Simulation summary

r2SCAN predicts that Cl replacing S (Cl(S)) (site 1 of 2) in orthorhombic BaSr2S3 [Immm] (1 in 15) has a substitution energy of 0.60 eV. r2SCAN gives Cd replacing Al (Cd(Al)) (next to 11 Mo and 1 Nb) in orthorhombic NbMo11Al4 [Amm2] (1 in 8) a lattice constant a of 4.982 Å, a lattice constant b of 9.959 Å, a lattice constant c of 9.958 Å, a mean distance from the doped site to its 12 nearest neighbours of 2.824 Å and a change in volume per atom of 0.954 %. r2SCAN gives a neutral Ta-on-Pd antisite in Ta2PdSe6 [C2/m] (45-atom cell, from the pure elements) (remark: doubtful: it includes the strain energy of another functional's geometry) a defect formation energy of 0.80 eV. HSE06 gives a neutral Pt vacancy (V(Pt)) in tetragonal TiPt [P4/mmm] (32-atom cell) a density of states within about 0.4 eV of the Fermi level of 0.758 states/eV per atom.